Calculated properties

Calculations on the Mg-Pd-Au compound MgPd5Au6 (Immm) with DFT (r2SCAN) yield a ρλ figure of merit along the worst transport axis of 16.3 ×10⁻¹⁶ Ω m².

With DFT (r2SCAN), we obtain for the Sc-Hf-Rh compound ScHfRh (P4/nmm) a ρλ figure of merit along the worst transport axis of 27.6 ×10⁻¹⁶ Ω m² and a transport spin polarization Pt of 43 %.

With DFT (r2SCAN), we obtain for the palladium copper arsenide Pd2Cu2As (C2/c) a ρλ figure of merit along the worst transport axis of 21.1 ×10⁻¹⁶ Ω m².

Calculations on breithauptite (NiSb) (P63/mmc) with DFT (r2SCAN) yield a ρλ figure of merit along the worst transport axis of 10.4 ×10⁻¹⁶ Ω m².

With r2SCAN+rVV10, we obtain for tetragonal cobalt(II) selenide a ρλ figure of merit along the worst transport axis of 38.6 ×10⁻¹⁶ Ω m².

With DFT (r2SCAN), we obtain for TiNb2Rh9 (P4/mmm) a ρλ figure of merit along the worst transport axis of 11.5 ×10⁻¹⁶ Ω m².

Calculations on the La-Rh-Zn compound La4Rh2Zn5 (P2/m) with DFT (r2SCAN) yield a ρλ figure of merit along the worst transport axis of 26.9 ×10⁻¹⁶ Ω m².

Calculations on the tungsten nickel boride WNiB2 (Pnma) with DFT (r2SCAN) yield a ρλ figure of merit along the worst transport axis of 22.2 ×10⁻¹⁶ Ω m².

With DFT (r2SCAN), we obtain for the titanium tungsten aluminum carbide Ti4W2Al3C3 (C2/c) a ρλ figure of merit along the worst transport axis of 57.1 ×10⁻¹⁶ Ω m².

Calculations on the Y-Mg compound Y3Mg4 (I4/mmm) with DFT (r2SCAN) yield a ρλ figure of merit along the worst transport axis of 24.6 ×10⁻¹⁶ Ω m² and a transport spin polarization Pt of -6 %.

Calculations on the scandium gallium arsenide Sc5Ga2As2 (Cmce) with DFT (r2SCAN) yield a ρλ figure of merit along the worst transport axis of 59.4 ×10⁻¹⁶ Ω m² and a transport spin polarization Pt of 75 %.

Calculations on Y4N3S (P6_3/mmc) with DFT (r2SCAN) yield a ρλ figure of merit along the worst transport axis of 219 ×10⁻¹⁶ Ω m².

Calculations on the Sr-Mg-Pt-Al compound SrMgPt2Al2 (P-3m1) with DFT (r2SCAN) yield a ρλ figure of merit along the worst transport axis of 36.3 ×10⁻¹⁶ Ω m².

With DFT (r2SCAN), we obtain for Ca2YRhO6 (P21/c) a ρλ figure of merit along the worst transport axis of 51.3 ×10⁻¹⁶ Ω m² and a transport spin polarization Pt of -100 %.

Calculations on Ca4Y3ScTe8 (R-3m) with r2SCAN+rVV10 yield a ρλ figure of merit along the worst transport axis of 35.1 ×10⁻¹⁶ Ω m² and a transport spin polarization Pt of -8 %.

With DFT (r2SCAN), we obtain for the Sr-Ag-In compound SrAg4In8 (I4/mmm) a ρλ figure of merit along the worst transport axis of 17.4 ×10⁻¹⁶ Ω m².